Computed values

Compound & Space group & Functional & Net magnetic moment [μB per atom] \\
\hline
Pb₂Se₃ & R3̄m, no. 166 & r2SCAN+rVV10 & 0.00 \\